First-principles data

Task: estimate the HSE result for a substitutional selenium impurity in diamond cubic Si (charge +1, spin 1/2, about Td symmetry, nucleus: Si with 3 Si at 2.34 Å and 1 Se at 2.53 Å, with the most spin, mean of 4 alike) (remark: the isotropic part lacks core polarization).
Answer: ²⁹Si a_iso -22.0 MHz and ²⁹Si dipolar hyperfine coupling T (A∥ = a_iso + 2T) -12.5 MHz